r2SCAN run on intermetallic Y₃LuCo₄ (No. 8) finished: mean distance from Y to its 7 nearest neighbours = 2.941 Å, mean distance from Lu to its 7 nearest neighbours = 2.917 Å